Simulation summary

free-standing (-101) slab of monoclinic (P21/c) ZrO2 with 8 cation layers, after adsorption of 3 NH3 per 35 Å² on each of the two surfaces | r²SCAN+rVV10 (remark: not checked against measurements; the lowest empty level may be a vacuum state; sensitive to the arrangement of H; the k-mesh can miss a band edge) | mean of the top- and bottom-surface EAs: 0.58 eV